Calculated properties

Ni₂PtF₈ (nickel platinum fluoride) (C2/m), (001)-oriented surface, 8.3 Å thick
functional: LDA+U
remark: not the ground state; doubtful: it includes the strain energy of another functional's geometry
γ_surf: 0.5 J/m^2

intermetallic MnFeNi₆ (P4/mmm), Co_Ni (next to 2 Fe, 2 Mn and 8 Ni), 1 out of 24
functional: DFT-PBEsol
a-axis length: 3.502 angstrom
length of lattice vector c: 6.992 angstrom
⟨d⟩ from the doped site to its 12 NNs: 2.472 angstrom
ΔV/V (per-atom volumes): -0.065 %

intermetallic Sc₆Ru₅ (Immm)
functional: DFT-PBEsol
K0: 127 GPa

PdPt₃Se₈ (palladium platinum selenide) (R3̄)
functional: LDA+SOC
remark: doubtful: it includes the strain energy of another functional's geometry
PdSe₂–PtSe₂ mixing energy (Pbca endmembers as reference): -2.415 meV/atom